First-principles data

PET-OMAD-S+D3(BJ) (machine-learned potential) run on K2TeBr4I2 [I4/mmm] finished: cell volume per atom = 33.6 Å³/atom
MACE-MPA-0 (machine-learned potential) run on Pb4ZnS5 [I4] finished: lowest optical-branch frequency at the BZ center (negative for an imaginary mode) = -66.60 cm-1
rigid-ion Morse (force field) run on Al4TiO8 [C2/m] finished: bulk elastic modulus = 192 GPa
r2SCAN+D3(BJ) run on SO3 [P21/c], +4.5% shear strain between [001] and [010] finished: average nearest-neighbor distance = 1.463 Å, smallest first-neighbour distance of oxygen = 1.407 Å, largest O–ligand distance in the first coordination shell = 1.632 Å
PET-OMAD-S (machine-learned potential) run on GaB4P4Sb [I-4] finished: cell volume per atom = 14.1 Å³/atom
HSE06+D3(BJ) run on 1T-VTe2, shear strain of +2.25% between the [1-100] and [11-20] directions (remark: without LO-TO splitting) finished: highest optical phonon frequency at Γ = 287 cm-1
GLLB-SC run on BaSn2S3 [I4/mmm] finished: hole effective mass (harmonic mean over directions) = 0.167 m_e
DFT (r2SCAN) run on Ca4MgZnO6 [C2/m] finished: highest Γ-point phonon frequency of the simulation cell = 545.3 cm-1, energy relative to the composition-weighted average of Ca2ZnO3 and Ca2MgO3 in their P-3m1 forms = -0.024 meV/atom
MACE-MPA-0 (machine-learned potential) run on full-Heusler LiPd2Si (remark: without LO-TO splitting) finished: highest optical phonon frequency at Γ = 391 cm-1
DFT (r2SCAN) run on Ag3Al5 [P4mm] finished: phonon-limited basal-plane resistivity at 300 K = 5.118 μΩ·cm, phonon resistivity ρph parallel to c at T = 300 K = 12.92 μΩ·cm, electron-phonon interaction constant lambda = 0.313, average distance an electron travels between collisions at 300 K = 17.95 nm
r2SCAN+rVV10 run on YPSe4 [P-1] finished: electron effective mass m* = 0.75 m_e
PET-OMAD-S (machine-learned potential) run on Cd3Zn3S2Te4 [P3m1], shear strain of +1.12% between the [1-100] and [0001] directions finished: lowest optical-branch frequency at the BZ center (negative for an imaginary mode) = 21.33 cm-1
DFT (r2SCAN) run on Ru3As7P5 [P1], +2% axial strain in the [010] direction finished: E(ε) − E(0) = 4.135 meV/atom, uniaxial stress σ (positive in tension) = 3.761 GPa
DFT (r2SCAN) run on Rb2PdH6 [Fm-3m], +1.6% uniaxial strain along [110] (remark: without LO-TO splitting) finished: highest optical phonon frequency at Γ = 1965 cm-1
optB88-vdW run on Hf2ZrRh [P4/mmm] finished: electronic DOS in a window of about ±0.2 eV centered on the Fermi energy = 0.938 states/eV per atom, ⟨vF⟩ = 3.528 10⁵ m/s
r2SCAN+D3(BJ) run on InSiTe3 [P-31m], -0.8% axial strain in the [1-100] direction finished: lowest optical-branch frequency at the BZ center (negative for an imaginary mode) = 38.34 cm-1
hybrid DFT (HSE06) run on PbCd5S6 [R3] finished: mass per unit volume = 4.947 g/cm³, average nearest-neighbor distance = 2.560 Å, lattice constant a = 7.422 Å, cell length c = 20.30 Å, mean distance between the sulfur site and the 4 closest atoms = 2.603 Å
hybrid DFT (HSE06) run on Sc2Se3 [R-3c], on the lattice of Sc2S3 finished: calculated Eg^dir = 1.754 eV; vs lab value: unstrained Sc2Se3 (Fddd): band gap = 2.13 eV
BEEF-vdW run on CuInTe2 [I-42d] (remark: without LO-TO splitting) finished: highest optical phonon frequency at Γ = 156 cm-1
r2SCAN+rVV10 run on Tl3TeBr [C2/m] (remark: without LO-TO splitting) finished: highest optical phonon frequency at Γ = 109 cm-1
DFT (PBEsol) run on Pt2Si [I4/mmm], -2% uniaxial strain along [001] finished: product of resistivity and electron mean free path in the ab plane = 16.54 10⁻¹⁶ Ω m², c-axis resistivity–mean free path product = 6.354 10⁻¹⁶ Ω m², E(ε) − E(0) = 3.687 meV/atom, uniaxial stress σ (positive in tension) = -3.520 GPa
optB88-vdW run on Mo2Nb2CN3 [Pmm2] finished: electronic DOS in a window of about ±0.2 eV centered on the Fermi energy = 0.274 states/eV per atom
DFT (PBEsol) run on Hg4SSeTe2 [I-42m] finished: formation energy per atom = -0.16 eV atom⁻¹
MS-PBEl run on TaVGa2 [Amm2], (001) biaxial strain, ε = -0.8% finished: electronic DOS in a window of about ±0.2 eV centered on the Fermi energy = 0.322 states/eV per atom, ⟨vF⟩ = 3.724 10⁵ m/s, E(ε) − E(0) = 1.704 meV/atom, mean in-plane stress σ∥ (positive = tensile) = -2.148 GPa